Calculated properties

FeIr4 (I4/m); PET-OMat-S (machine-learned potential) (remark: not the ground state); mean atomic volume 14 Å³/atom